Simulation summary

Calculations on NaMg(SO4)F·2H2O (P2_1/m, monoclinic) with HSE yield a calculated energy gap of 7.0 eV.
Calculations on B13C2 (R-3m, rhombohedral) with r²SCAN yield a calculated energy gap of 0.0 eV.
Calculations on Zr6CuBi2 (P-62m, hexagonal) with r2SCAN+rVV10 yield a calculated energy gap of 0.0 eV.
With HSE, we obtain for LaTa3O9 (Pnma, orthorhombic) a calculated energy gap of 4.3 eV. In experiments on LaTa3O9 (perovskite), the band gap is 3.87 eV.
With r²SCAN, we obtain for Y2Co2O7 (Fd-3m, cubic) a calculated energy gap of 0.5 eV.
With GGA-PBEsol, we obtain for Ti7Sn3H2 (Cmmm, orthorhombic) a calculated energy gap of 0.0 eV.
With evGW0, we obtain for Zn2SiO4-III a calculated energy gap of 6.2 eV. In experiments on Zn2SiO4 (willemite, R-3), the band gap is 5.4 eV.
With HSE, we obtain for Ba2CaMoO6 (Fm-3m) a calculated energy gap of 3.5 eV.
With r²SCAN, we obtain for NaZnP (P4/nmm, tetragonal) a calculated energy gap of 1.2 eV.
With r²SCAN, we obtain for Gd3Sc2Ga3O12 garnet a calculated energy gap of 4.2 eV. When it is measured, the band gap is 6.4 eV (garnet, 298 K).
Calculations on HgTeSe2 (C2/m, monoclinic) with HSE06+D3 yield a calculated energy gap of 0.9 eV.
Calculations on BaCrTeO6 (C2) with r2SCAN+U yield a calculated energy gap of 1.2 eV.